Calculated properties

monoclinic-phase HfO2 (-111), bare, then loaded with HF at 0.8 per square nanometre, recoil ejection of Hf from the surface, kick along the outward normal to the Hf atom, which has 6 Hf-O and 1 Hf-F bonds to the surface and lies 1.71 Å below the highest atom, 1.31 nm² cell at 0 K, one trajectory after a recoil of 25.3 eV, the departing fragment being the kicked atoms with any ligands that hung on them, less any that have broken away | r2SCAN molecular dynamics | sphere-projected magnetic moment of the leaving fragment at 10.3 fs 0.00 μB | sphere-projected magnetic moment of the leaving fragment at 20.8 fs 0.00 μB | sphere-projected magnetic moment of the leaving fragment at 32.8 fs 0.00 μB | sphere-projected magnetic moment of the leaving fragment at 44.8 fs 0.00 μB | sphere-projected magnetic moment of the leaving fragment at 61.3 fs 0.00 μB | sphere-projected magnetic moment of the leaving fragment at 81.92 fs 0.00 μB